Simulation summary

Q: What does r2SCAN+rVV10 with HSE06 band edges give for C2/m Al2O3(100) on P-4m2 CdZnTe2(100) [zincblende (110)]?
A: The VBM of Al2O3 relative to CdZnTe2 is -2.51 eV and the CBM of Al2O3 relative to CdZnTe2 is 2.60 eV.

Task: estimate the r2SCAN+rVV10 with HSE06 band edges result for the SiGe(110) (F-43m)/Ca3VN3(001) (Cmcm) interface.
Answer: VBM of SiGe relative to Ca3VN3 1.10 eV and CBM of SiGe relative to Ca3VN3 0.198 eV

Task: estimate the r2SCAN+rVV10 with HSE06 band edges result for the Zn2PN3(100) (Cmc2_1)/AlN(11-20) (P6_3mc) interface.
Answer: VBM of Zn2PN3 relative to AlN 0.119 eV and CBM of Zn2PN3 relative to AlN -1.31 eV

Task: estimate the r2SCAN+rVV10 with HSE06 band edges result for the Rb2O(111) (Fm-3m)/MoSe2(0001) (P6_3/mmc) interface.
Answer: VBM of Rb2O relative to MoSe2 0.331 eV and CBM of Rb2O relative to MoSe2 1.68 eV

Q: What does r2SCAN+rVV10 with HSE06 band edges give for the SrBi2Ta2O9(100) (Cmc2_1)/Sr3Sn2O7(100) (Cmcm) interface?
A: The VBM of SrBi2Ta2O9 relative to Sr3Sn2O7 is 0.180 eV and the CBM of SrBi2Ta2O9 relative to Sr3Sn2O7 is -0.215 eV.

Q: What does r2SCAN+rVV10 with HSE06 band edges give for the Nb2Se9(010) (P-1)/AlAs(110) (F-43m) interface?
A: The VBM of Nb2Se9 relative to AlAs is 0.0755 eV and the CBM of Nb2Se9 relative to AlAs is -0.416 eV.

Task: estimate the r2SCAN+rVV10 with HSE06 band edges result for the HgCdTe2(001) (P-4m2) [zincblende (100)]/MgF2(100) (P4_2/mnm) interface.
Answer: VBM of HgCdTe2 relative to MgF2 6.14 eV and CBM of HgCdTe2 relative to MgF2 -3.06 eV

Q: What does r2SCAN+rVV10 with HSE06 band edges give for the KPrTe2(10-14) (R-3m)/Si(110) (Fd-3m) interface (remark: 4f levels left out)?
A: The VBM of KPrTe2 relative to Si is -0.0851 eV and the CBM of KPrTe2 relative to Si is 0.400 eV.

Q: What does r2SCAN+rVV10 with HSE06 band edges give for the KBiS2(10-11) (R-3m)/MoTe2(0001) (P6_3/mmc) interface, coincidence cell 2?
A: The VBM of KBiS2 relative to MoTe2 is -0.0397 eV and the CBM of KBiS2 relative to MoTe2 is 0.445 eV.

Task: estimate the r2SCAN+rVV10 with HSE06 band edges result for the Cu2HgGeS4(001) (I-42m)/SrSb2O6(10-12) (P-31m) interface.
Answer: VBM of Cu2HgGeS4 relative to SrSb2O6 3.03 eV and CBM of Cu2HgGeS4 relative to SrSb2O6 -0.746 eV

Task: estimate the r2SCAN+rVV10 with HSE06 band edges result for the K2O(111) (Fm-3m)/Na2S(111) (Fm-3m) interface.
Answer: VBM of K2O relative to Na2S 1.22 eV and CBM of K2O relative to Na2S 0.846 eV

Q: What does r2SCAN+rVV10 with HSE06 band edges give for the Si2CN4(100) (Aea2)/Cu2CdSiTe4(110) (I-42m) interface?
A: The VBM of Si2CN4 relative to Cu2CdSiTe4 is -2.12 eV and the CBM of Si2CN4 relative to Cu2CdSiTe4 is 2.51 eV.

Q: What does r2SCAN+rVV10 with HSE06 band edges give for the KNiF3(100) (Pm-3m)/Si(110) (Fd-3m) interface, coincidence cell 3?
A: The VBM of KNiF3 relative to Si is -2.41 eV and the CBM of KNiF3 relative to Si is 2.72 eV.

Q: What does r2SCAN+rVV10 with HSE06 band edges give for the CaMoO4(001) (I4_1/a)/HfO2(010) (Pbca) interface?
A: The VBM of CaMoO4 relative to HfO2 is -0.626 eV and the CBM of CaMoO4 relative to HfO2 is -1.82 eV.

Q: What does r2SCAN+rVV10 with HSE06 band edges give for the GeSe(100) (Pnma)/BP(100) (F-43m) interface, coincidence cell 2?
A: The VBM of GeSe relative to BP is 0.411 eV and the CBM of GeSe relative to BP is -0.207 eV.

Task: estimate the r2SCAN+rVV10 with HSE06 band edges result for the SrS2(100) (I4/mcm)/AlGaN2(110) (Pmc2_1) [wurtzite (10-10)] interface.
Answer: VBM of SrS2 relative to AlGaN2 1.70 eV and CBM of SrS2 relative to AlGaN2 -0.311 eV

Task: estimate the r2SCAN+rVV10 with HSE06 band edges result for Pm-3m ScF3(110) on Fd-3m Si(100), fit 4.
Answer: VBM of ScF3 relative to Si -6.40 eV and CBM of ScF3 relative to Si 1.28 eV

Task: estimate the r2SCAN+rVV10 with HSE06 band edges result for the BaF2(110) (Fm-3m)/CaSe(100) (Fm-3m) interface, coincidence cell 2.
Answer: VBM of BaF2 relative to CaSe -4.71 eV and CBM of BaF2 relative to CaSe 1.28 eV

Task: estimate the r2SCAN+rVV10 with HSE06 band edges result for the BaHCl(001) (P4/nmm)/Ge(100) (Fd-3m) interface.
Answer: VBM of BaHCl relative to Ge -2.66 eV and CBM of BaHCl relative to Ge 1.10 eV

Task: estimate the r2SCAN+rVV10 with HSE06 band edges result for the SrMoO4(001) (I4_1/a)/WO3(001) (P4/nmm) interface.
Answer: VBM of SrMoO4 relative to WO3 -0.224 eV and CBM of SrMoO4 relative to WO3 3.29 eV

Task: estimate the r2SCAN+rVV10 with HSE06 band edges result for the Cs2PtC2(10-10) (P-3m1)/AlInP2(112) (P-4m2) [zincblende (110)] interface.
Answer: VBM of Cs2PtC2 relative to AlInP2 1.89 eV and CBM of Cs2PtC2 relative to AlInP2 1.22 eV

Task: estimate the r2SCAN+rVV10 with HSE06 band edges result for R-3 CrGeTe3(0001) on P63mc InN(10-10).
Answer: VBM of CrGeTe3 relative to InN 0.411 eV

Q: What does r2SCAN+rVV10 with HSE06 band edges give for the AlPO4(0001) (P3_121)/C(111) (Fd-3m) interface?
A: The VBM of AlPO4 relative to C is -1.81 eV and the CBM of AlPO4 relative to C is 0.723 eV.

Q: What does r2SCAN+rVV10 with HSE06 band edges give for the SrCaGe(100) (Pnma)/KPrTe2(10-14) (R-3m) interface (remark: 4f levels left out)?
A: The VBM of SrCaGe relative to KPrTe2 is 1.31 eV and the CBM of SrCaGe relative to KPrTe2 is 0.564 eV.

Q: What does r2SCAN+rVV10 with HSE06 band edges give for the Ta3N5(001) (Cmcm)/NaCl(100) (Fm-3m) interface?
A: The VBM of Ta3N5 relative to NaCl is 2.76 eV and the CBM of Ta3N5 relative to NaCl is -1.69 eV.

Task: estimate the r2SCAN+rVV10 with HSE06 band edges result for the SiC(110) (F-43m)/AlTaO4(010) (Pbcn) interface.
Answer: VBM of SiC relative to AlTaO4 2.92 eV and CBM of SiC relative to AlTaO4 0.157 eV

Task: estimate the r2SCAN+rVV10 with HSE06 band edges result for the GeO2(100) (P4_2/mnm)/BaTiO3(100) (P4mm) interface.
Answer: VBM of GeO2 relative to BaTiO3 -0.819 eV and CBM of GeO2 relative to BaTiO3 -0.353 eV

Task: estimate the r2SCAN+rVV10 with HSE06 band edges result for Fm-3m NaCl(100) on Fm-3m ScN(100).
Answer: VBM of NaCl relative to ScN -3.81 eV and CBM of NaCl relative to ScN 1.95 eV

Q: What does r2SCAN+rVV10 with HSE06 band edges give for the GdGaO3(100) (Pnma)/Lu2O3(110) (Ia-3) interface (remark: 4f levels left out)?
A: The VBM of GdGaO3 relative to Lu2O3 is -1.41 eV and the CBM of GdGaO3 relative to Lu2O3 is -1.30 eV.

Q: What does r2SCAN+rVV10 with HSE06 band edges give for Fm-3m K2Se(111) on F-43m ErAuSn(110) (remark: 4f levels left out)?
A: The VBM of K2Se relative to ErAuSn is -2.65 eV and the CBM of K2Se relative to ErAuSn is 0.288 eV.

Q: What does r2SCAN+rVV10 with HSE06 band edges give for the Ta3N5(001) (Cmcm)/BaF2(110) (Fm-3m) interface?
A: The VBM of Ta3N5 relative to BaF2 is 4.89 eV and the CBM of Ta3N5 relative to BaF2 is -1.71 eV.

Q: What does r2SCAN+rVV10 with HSE06 band edges give for the Si3Ge(112) (P-4m2) [diamond structure (110)]/La4O4Se3(110) (Amm2) interface?
A: The VBM of Si3Ge relative to La4O4Se3 is 1.48 eV and the CBM of Si3Ge relative to La4O4Se3 is 0.0801 eV.